tetragonal Mg₃HgTe₄ (I4̄2m, #121)
functional: TASK
computed TASK band gap indirectness (E_dir − E_g): 0.00 eV

tetragonal Li₂SrSiO₄ (I4̄2m, #121)
functional: TASK
computed TASK band gap indirectness (E_dir − E_g): 0.43 eV

monoclinic ScGaO₃ (C2/m, #12)
functional: TASK
computed TASK band gap indirectness (E_dir − E_g): 0.00 eV

orthorhombic Ba₂In₂O₅ (Ima2, #46)
functional: TASK
computed TASK band gap indirectness (E_dir − E_g): 0.00 eV

Ag2GaAlO4 (P-3m1)
functional: TASK
computed TASK band gap indirectness (E_dir − E_g): 1.21 eV

BaMg3GeN4 (Cm)
functional: TASK
computed TASK band gap indirectness (E_dir − E_g): 0.00 eV

β-Al₂TiO₅
functional: TASK
computed TASK band gap indirectness (E_dir − E_g): 0.23 eV

monoclinic BeP₂ (C2/c, #15)
functional: TASK
computed TASK band gap indirectness (E_dir − E_g): 0.13 eV

Cu2BeGeS4 (I-4)
functional: TASK
computed TASK band gap indirectness (E_dir − E_g): 0.28 eV

cubic KSrYWO₆ (F4̄3m, #216)
functional: TASK
computed TASK band gap indirectness (E_dir − E_g): 0.03 eV

rhombohedral MgHgTe₂ (R3m, #160)
functional: TASK
computed TASK band gap indirectness (E_dir − E_g): 0.00 eV

orthorhombic Ba₂CdAs₂ (Cmc2₁, #36)
functional: TASK
computed TASK band gap indirectness (E_dir − E_g): 0.00 eV

pyrochlore In₂Ge₂O₇
functional: TASK
computed TASK band gap indirectness (E_dir − E_g): 0.04 eV

tetragonal BaHfN₂ (P4/nmm, #129)
functional: TASK
computed TASK band gap indirectness (E_dir − E_g): 0.04 eV

Ti3Sn2O10 (Cmm2)
functional: TASK
computed TASK band gap indirectness (E_dir − E_g): 0.00 eV

Ba3Sc2F12 (Immm)
functional: TASK
computed TASK band gap indirectness (E_dir − E_g): 0.00 eV

langasite-type La₃Ga₅SnO₁₄
functional: TASK
computed TASK band gap indirectness (E_dir − E_g): 0.11 eV

orthorhombic LiCdPO₄ (Pna2₁, #33)
functional: TASK
computed TASK band gap indirectness (E_dir − E_g): 0.00 eV

hexagonal LuAl₃C₃ (P6₃/mmc, #194)
functional: TASK
computed TASK band gap indirectness (E_dir − E_g): 1.23 eV

tetragonal CuCd₂GaSe₄ (I4̄2m, #121)
functional: TASK
computed TASK band gap indirectness (E_dir − E_g): 0.00 eV

Ba3SiBr2 (Immm)
functional: TASK
computed TASK band gap indirectness (E_dir − E_g): 0.12 eV

Mg3ZnS4 (P-43m)
functional: TASK
computed TASK band gap indirectness (E_dir − E_g): 0.00 eV

cubic Mg₃ZnSe₄ (P4̄3m, #215)
functional: TASK
computed TASK band gap indirectness (E_dir − E_g): 0.00 eV

tetragonal LaOF (P4/nmm)
functional: TASK
computed TASK band gap indirectness (E_dir − E_g): 0.09 eV